Calculated properties

Task: estimate the r²SCAN + T-matrix and Boltzmann transport result for chromium incorporated on the aluminum sublattice (Cr$_{Al}$) in wurtzite AlN (RTA at 300 K, 1×10^20 uncharged defects per cm³, each with 3 unpaired electrons) (remark: this method missed its lab check; leaves out scattering by the defect's spin or reorientation).
Answer: frequency up to which the spectral thermal conductivity integrates to 50% of κ$_{lat}$ 4.4 THz and phonon mean free path ℓ at which the normalised accumulated κ is 50% 97 nm

Task: estimate the RPBE ΔSCF on r²SCAN+rVV10 geometries result for a C atom (in C6H12NSi2; bonded to 3 H and Si; C-Si 1.87 Å; one of 2 alike) of reacted SiMe3(NHSiMe3) (split into C6H12NSi2 (on Ti) and 7 × H (on Ti)) on Ti(0001) (clean surface) (adsorption density 0.84 nm⁻²) (remark: not checked against measurements; other products may be lower; the hole is probably overscreened in this small cell; a charge-transfer final state, so the main line may lie higher).
Answer: core-level C 1s binding-energy shift (relative to C bonded to 3 H and Si in gaseous SiMe3(NHSiMe3), after adding the adsorbate-free surface's work function) -0.77 eV

Task: estimate the HSE06 result for Sc on Hf's site in HfSiO4 (I41/amd) (charge +1, spin 1, about C1 symmetry, nucleus: Hf with 8 O at 2.06 to 2.28 Å, 4.07 Å from the atom with the most spin) (remark: a lower, rearranged state exists; the isotropic part lacks core polarization).
Answer: smallest-magnitude principal value of the ¹⁷⁷Hf hyperfine tensor -8.39 MHz, intermediate-magnitude principal value of the ¹⁷⁷Hf hyperfine tensor -8.83 MHz and ¹⁷⁷Hf principal hyperfine coupling constant (largest in magnitude) -9.59 MHz

Q: What does r²SCAN+rVV10 give for an orthorhombic (Pca2_1) Hf$_{0.5}$Zr$_{0.5}$O$_{2}$(001) ferroelectric capacitor with Mo(110) electrodes at zero bias (8 cation planes thick, ordered alloy, bcc Mo strained to fit the film, abrupt single-domain model, polarization counted from cubic fluorite, polarized from bottom to top, one added H atom between cation planes 4 and 5 from the bottom, one per 79 Å², neutral cell, planes counted from the interface the polarization points away from) (remark: not checked against measurements)?
A: The energy shift of the bands in cation layer 7 upon defect formation (E$_{F}$ set to zero) is -0.03 eV and the energy shift of the bands in cation layer 8 upon defect formation (E$_{F}$ set to zero) is 0.02 eV.

Q: What does r²SCAN molecular dynamics give for one impact of a neutral 25 eV H atom on monolayer hexagonal BN (h-BN), freestanding (incident along the surface normal, aim point 0.1 Å from the topmost B, trajectory 0.10 Å from a top B and 1.38 Å from a top N, T = 0 K, depth measured down from the topmost host atom (negative above)) (remark: one trajectory, not a mean)?
A: The projectile nearest-neighbour distance after 0.1 fs is 2.81 Å, the projectile nearest-neighbour distance after 1 fs is 2.18 Å, the projectile nearest-neighbour distance after 2 fs is 1.55 Å, the projectile nearest-neighbour distance after 2.9 fs is 0.93 Å, the projectile nearest-neighbour distance after 3.8 fs is 0.54 Å and the projectile nearest-neighbour distance after 4.6 fs is 0.85 Å.

Task: estimate the RPBE at r²SCAN's lattice result for Al on La's site next to Zr on La's site in hexagonal La2O3 (P-3m1) (charge -1, C1 symmetry, local vibrational mode: the 3rd highest of 4 found about its light atoms, mostly of atoms other than the defect's Al) (remark: its lab check passed, but had no case like this).
Answer: harmonic vibrational frequency 641 1/cm

Q: What does r²SCAN give for a pair made of magnesium incorporated on the gallium sublattice and nitrogen incorporated on the phosphorus sublattice (Mg$_{Ga}$–N$_{P}$) in zinc-blende GaP (F$\bar{4}$3m) (q = -1) (remark: such values missed their lab check, which had only other elements; one k-point can split like atoms by about 0.3 eV)?
A: The initial-state chemical shift of the Ga 2p binding energy with respect to the defect-free host, averaged over 3 atoms located 2.5 Å from the center of the defect is 0.00 eV, the initial-state chemical shift of the P 2p binding energy with respect to the defect-free host, averaged over 3 atoms located 3.2 Å from the center of the defect is -0.89 eV, the initial-state chemical shift of the P 2p binding energy with respect to the defect-free host, averaged over 5 atoms located 3.8 Å from the center of the defect is -0.25 eV, the initial-state chemical shift of the Ga 2p binding energy with respect to the defect-free host, averaged over 5 atoms located 4.1 Å from the center of the defect is -0.41 eV, the initial-state shift in P 2p core-electron binding energy (ΔCEBE) from its perfect-crystal value, for a single atom 4.5 Å from the defect center is -0.23 eV and the initial-state chemical shift of the P 2p binding energy with respect to the defect-free host, averaged over 2 atoms located 4.6 Å from the center of the defect is -0.23 eV.

Q: What does HSE06//r²SCAN+rVV10 give for initially bare rutile GeO2(110), after adsorbing 8.4 HBr per nm² (1.07 nm² cell) (remark: a rebuilt layer, which a real surface needn't reach; sensitive to the slab's thickness)?
A: The vacuum potential energy step change from the unmodified surface, relative to the deep-slab potential is -1.55 eV.

Task: estimate the DD-r²SCAN result for F on O's site next to a vacancy of Si in ZrSiO4 (I41/amd) (in its lowest form at each charge) (remark: the supercell may bias an open shell's anisotropy; not checked against measurements).
Answer: dE_f/dε for biaxial strain in the (001) plane, tension positive, q = 0 -66 meV/%, rate of change of the formation energy with uniaxial-stress tensile strain along [100], q = 0, lowest value over orientations -71 meV/% and dE_f/dε for uniaxial stress ∥ [100] (ε > 0 in tension, q = 0, max. over orientations) 8 meV/%

Task: estimate the PBEsol result for randomly placed Ti atoms on Al sites in RuAl (Pm-3m) (2.8 per 100 lattice sites, or 6% of the Al sites).
Answer: g(E$_{F}$), electronic density of states per atom at the Fermi level 0.78 states/(eV atom)

Q: What does transition-state theory with Eckart tunneling on ωB97M-V//ωB97X-D3(BJ) give for the gas-phase silylation reaction Hf(N(CH$_{3}$)$_{2}$)4 + SiHCl$_{3}$ → Hf(N(CH$_{3}$)$_{2}$)3(SiCl$_{3}$) + HN(CH$_{3}$)$_{2}$ (remark: not checked against measurements)?
A: The log10 per-collision reaction probability (HPL, 100 °C) is -12.6, the log10 per-collision reaction probability (HPL, 200 °C) is -11.2, the log10 per-collision reaction probability (HPL, 300 °C) is -10.2 and the log10 per-collision reaction probability (HPL, 400 °C) is -9.6.

Task: estimate the r²SCAN+rVV10 result for an F atom (bonded to 2 Cu of the surface) of reacted NF3 (split into NO (with O from the slab, with no bond to the surface) and 3 × F (on Cu)) on bare (111) face of Cu$_{2}$O (adsorption density 0.81 nm⁻²) (remark: another termination may be more stable; the surface is metastable, as it has a lower form; includes a rearrangement of the slab; other products may be lower).
Answer: d$_{min}$(F_ads–Cu_surf) 2.01 Å, longest F–Cu bond length to the surface 2.03 Å and height z (z = 0 at the top heavy atom of the adsorbate-free surface) 0.4 Å

Q: What does rev-vdW-DF2 give for Hf(HCl)CpNCl2 adsorbed on Hf/N-terminated HfN(100) (remark: an adsorbate's ring lies on the surface, and has nearly left its metal; some starts fell apart, so it may be short-lived)?
A: The d(Hf_ads–N_surf), shortest is 2.21 Å, the shortest Hf(adsorbate)–Hf(surface) bond length is 3.01 Å, the d(C_ads–Hf_surf), shortest is 2.38 Å, the d(Cl_ads–Hf_surf), shortest is 2.58 Å, the d(N_ads–Hf_surf), shortest is 1.98 Å and the d$_{max}$(C-C) within the adsorbate is 1.49 Å.

Q: What does ωB97M-V/C-PCM//B3LYP-D4 give for HCl attack on an InCl$_{2}$(H$_{2}$O)-SbH$_{2}$ cluster representing InSb with In–Sb bond rupture in aqueous medium (1 M preassembled etchant plus 3 more explicit water molecules, initial binding of the incoming ligand at the metal, not the lowest channel identified) (remark: this method missed its lab check; the metal has fewer neighbors than in many solids, so may react far more easily than its film; the metal may hold too few waters; ωB97M-V's barriers on metals are below measured ones)?
A: The activation free energy at 25 °C (largest rise from the reactants or any earlier minimum) is 89.1 kJ/mol.

Task: estimate the r²SCAN result for an O atom (bonded to 2 In and 2 Zn; to 2 In and 1 Zn without the defect; 2.67 Å from the defect) at an O vacancy holding one H (charge -1; as H on metal; the missing O was bonded to 1 Ga and 3 Zn; nearest metals Zn at 1.6 Å, Zn at 1.8 Å, Ga at 1.9 Å, Zn at 2.0 Å and In at 3.4 Å) in amorphous InGaZnO$_{4}$ (remark: such values missed their lab check; a learned potential made the glass; metals trap two of the electrons, and in HSE06 such forms are almost never as stable as charge +1).
Answer: C_Q (e²qQ/h) of ¹⁷O -3.42 MHz and quadrupolar asymmetry 0.18

Task: estimate the r²SCAN result for a pair made of lanthanum incorporated on the hafnium sublattice and tantalum incorporated on the hafnium sublattice (La$_{Hf}$–Ta$_{Hf}$) in HfZrO$_{4}$ (Pc) (polar orthorhombic phase, alternating Hf/Zr (001) layers, charge state -2) (remark: such values missed their lab check; the ground state's spin is unsure).
Answer: initial-state O 1s core-level binding energy shift relative to the pristine crystal for an atom 3.0 Å from the defect center (higher value of 2 inequivalent site types at that distance) 0.01 eV, initial-state shift in O 1s core-electron binding energy (ΔCEBE) from its perfect-crystal value, for a single atom 3.1 Å from the defect center -0.11 eV, initial-state shift in O 1s core-electron binding energy (ΔCEBE) from its perfect-crystal value, for a single atom 3.3 Å from the defect center -0.44 eV, initial-state O 1s ΔBE referenced to the defect-free host (1 atom, distance to defect center 3.7 Å, algebraic minimum over 2 nonequivalent sites at that distance) -0.45 eV, initial-state O 1s core-level binding energy shift relative to the pristine crystal for an atom 3.7 Å from the defect center (higher value of 2 inequivalent site types at that distance) -0.24 eV and initial-state O 1s ΔBE referenced to the defect-free host (1 atom, distance to defect center 4.0 Å, algebraic minimum over 2 nonequivalent sites at that distance) -0.54 eV

Q: What does PBEsol ΔSCF on r²SCAN+rVV10 geometries give for an F atom (in BF2; bonded to B, and to Hf of the surface) of reacted BF3 (split into BF2 (on Hf and O) and F (on Hf)) on clean (001)-oriented monoclinic HfO$_{2}$ surface (adsorption density 0.95 nm⁻²) (remark: not checked against measurements; the surface is metastable, as it has a lower form; other products may be lower)?
A: The ΔBE(F 1s) vs. F bonded to B in BF$_{3}$(g) is -2.79 eV.

Q: What does r²SCAN give for interstitial In in amorphous LaAlO$_{3}$ (charge state +1, ground-state site in each structural model, averaged over models) (remark: this method missed its lab check; a learned potential made the glass)?
A: The minimum interatomic distance to In is 2.15 Å.

Task: estimate the DD-r²SCAN + one-dimensional multiphonon theory with HSE06 coupling result for Hf on Y's site in cubic Y2O3 (Ia-3) (on the Y site with 6 O neighbours at a mean 2.28 Å, net spin 1 μB at charge 0 and 0 μB at charge -1, in a metastable form at charge 0) (remark: a lower electronic state was found; such values missed their lab check badly, and real capture can be far faster).
Answer: electron capture cross section by direct multiphonon emission at 300 K for the defect in charge state 0 1.8e-14 cm²

Task: estimate the HSE06 result for C on O's site next to interstitial Li in α-quartz SiO2 (P3221) (net spin 0 μB at charge +3 and 1 μB at charge +2) (remark: the same atoms are lower as another defect; one charge is never the lowest (negative U); the pair isn't bound at some charges; an unsure charge correction).
Answer: configuration-coordinate difference ΔQ between the q = +3 and q = +2 equilibrium geometries 1.69 amu^½ Å and peak atomic displacement for the +3/+2 charge-state pair 0.16 Å

Q: What does r²SCAN on HSE06 geometries give for beryllium incorporated on the gallium sublattice (Be$_{Ga}$) in monoclinic Ga$_{2}$O$_{3}$ (charge +1, spin 1, on the Ga site with 4 O at a mean 1.84 Å, about C1 symmetry, nucleus: O with 1 Be at 1.73 Å and 2 Ga at 1.93 to 2.13 Å, 2.67 Å from the atom with the most spin) (remark: a lower, rearranged state exists; in a test radical the isotropic part was over 25% off the all-electron value)?
A: The isotropic ¹⁷O HFCC is -48.5 MHz and the anisotropic part b of the ¹⁷O hyperfine interaction (A∥ = a$_{iso}$ + 2b) is -51.5 MHz.

Task: estimate the optB88-vdW//rev-vdW-DF2 result for CH$_{3}$CH$_{2}$CH$_{3}$ on the Al/Cu-terminated η2-CuAl(001) surface, with a the longest and b the shortest cell axis (remark: the same calculation in rev-vdW-DF2 missed its lab check on binding energies).
Answer: Gibbs free energy change on adsorption (harmonic) at 200 °C and 10 Pa 0.68 eV, Gibbs free energy change on adsorption (harmonic) at 300 °C and 10 Pa 0.89 eV and Gibbs free energy change on adsorption (harmonic) at 400 °C and 10 Pa 1.09 eV

Q: What does RPBE//rev-vdW-DF2 give for the overall deposition reaction Ti(C$_{6}$H$_{6}$)$_{2}$(g) + 2 SiHCl$_{3}$(g) → TiSi(s) + 2 C$_{6}$H$_{6}$(g) + SiCl$_{4}$(g) + 2 HCl(g) (remark: this method missed its lab check, putting depositions too far uphill)?
A: The reaction energy without zero-point or thermal corrections is -0.40 eV, the Gibbs reaction energy at 200 °C, all gases at 1 bar each is -1.56 eV, the Gibbs reaction energy at 300 °C, all gases at 1 bar each is -1.80 eV and the Gibbs reaction energy at 400 °C, all gases at 1 bar each is -2.03 eV.

Task: estimate the r²SCAN ΔSCF result for an O atom (neighbours Zn at 1.89 Å (which has 4 O), Zn at 1.89 Å (4 O), In at 2.02 Å (5 O)) in amorphous In-Ga-Zn oxide (In:Ga:Zn = 1:3:6) (defect-free, quenched sample 7) (remark: not checked against measurements; a learned potential made the glass).
Answer: ΔE$_{B}$(O 1s) with respect to the pristine-film O average -0.64 eV

Task: estimate the rev-vdW-DF2 result for a single Ag adatom on θ-TaN(0001), with a full layer of NH in the places of the next N (remark: an idealized termination).
Answer: nearest-neighbour distance to H at the saddle point for the most facile hop 2.39 Å, h$_{TS}$ of the easiest hop (zero at the clean surface's outermost atom) 1.93 Å, Bader charge at the transition state for the most favourable hop -0.20 e and adatom local spin magnetic moment, magnitude, by Hirshfeld analysis at the saddle of the minimum-barrier hop 0.00 μ_B

Q: What does detailed balance with unit sticking on rev-vdW-DF2 give for N$_{2}$ adsorbed on the Rh (100) facet (remark: this method missed its lab check on binding energies)?
A: The log10 of the desorption rate constant in s⁻¹ at 200 °C is 9.1, the log10 of the desorption rate constant in s⁻¹ at 300 °C is 10.4 and the log10 of the desorption rate constant in s⁻¹ at 400 °C is 11.3.

Task: estimate the LDA on r²SCAN+rVV10 geometries result for N replacing O at the 180° (21$\bar{3}$0) DW in wurtzite-phase ZnO (IDB*-type boundary kinked every 2½ cells, advancing by displacement of its kinks, defect in the -1 charge state, 89 Å² of wall per defect) (remark: not checked against measurements; uncorrected for its images' field, which can attract the wall).
Answer: energy barrier for the domain wall to step through the defect in the easier direction 0.451 eV, E$_{b}$ (wall step through the defect, harder direction) 0.453 eV, overall energy barrier for the domain wall to pass the defect, easier direction 0.663 eV and largest overall uphill energy for the domain wall to get past the defect, harder of the two directions 0.683 eV

Q: What does r²SCAN give for an O atom (bonded to 2 In, 1 Ga and 1 Zn; to 3 In and 1 Ga without the defect; 2.76 Å from the defect) at an O vacancy holding one H (charge +1; as H on metal; the missing O was bonded to 2 In and 1 Ga; nearest metals Ga at 1.8 Å, In at 2.5 Å, In at 2.5 Å, Zn at 3.2 Å and In at 3.6 Å) in amorphous In-Ga-Zn-O (In:Ga:Zn = 5:1:6) (remark: not checked against measurements; a learned potential made the glass; without the cell's charged background, about 0.2 eV higher per unit of positive charge; with the core hole its sign may differ)?
A: The O 1s binding energy shift in the initial-state approximation, relative to the O mean in the pristine film is -0.27 eV and the initial-state chemical shift of the O 1s XPS binding energy from the same atom's defect-free value is 0.04 eV.

Task: estimate the PBEsol ΔSCF on r²SCAN+rVV10 geometries result for an O atom (bonded to C and Al; accepting 2 H bonds from O) of intact adsorbed AlMe2(OiPr) on 4H-SiC(0001), with one OH on each top Si atom (coverage 1.02 per nm²) (remark: its lab check passed, but had no case like this; an idealized termination).
Answer: O 1s core ionization energy (relative to the vacuum level of the surface with no adsorbate, calibrated using one experimental peak) 536.28 eV

Task: estimate the r²SCAN result for an additional S atom in a-Ti$_{35}$Si$_{22}$N$_{43}$ (in one cell, at the highest saddle of the easiest endless path, with nearby atoms N 1.95, Ti 2.35, Ti 2.46, Ti 2.48, Ti 2.50, Ti 2.93 Å away) (remark: a learned potential made the glass; no mode is imaginary here, as the unstable one also moves the host).
Answer: lowest of the three local vibrational mode (LVM) frequencies of S in the frozen host 128 1/cm, ν$_{2}$ of S (fixed host, ν$_{1}$ ≤ ν$_{2}$ ≤ ν$_{3}$) 231 1/cm and wavenumber of the highest of three localised sulfur modes in a rigid host 340 1/cm

Q: What does PBEsol on HSE06 geometries give for a pair made of aluminum incorporated on the zirconium sublattice and an interstitial hydrogen atom (Al$_{Zr}$–H$_{i}$) in monoclinic ZrO$_{2}$ (P2$_{1}$/c) (charge -1, spin 1/2, about C1 symmetry, nucleus: O with 4 Zr at 2.16 to 2.28 Å, 2.18 Å from the atom with the most spin) (remark: this charge is never the stable one; the sign means little, as η is near 1)?
A: The quadrupolar coupling constant χ of oxygen-17 is 0.40 MHz.

Task: estimate the LDA result for polar orthorhombic (Pca21) HfO2 with Sc on 3.12% of the cation sites and H on 1.56% of the anion sites (stress-free, one quasi-random Hf31ScO63H cell, uniform polarization reversal through the tetragonal structure) (remark: not checked against measurements).
Answer: polarization switching barrier 75.2 meV per formula unit, energy of the switched state relative to the initial state, with the dopant sites unchanged 3.0 meV per formula unit and spontaneous polarization P$_{s}$ (half the switched charge along c) 55.5 μC cm⁻²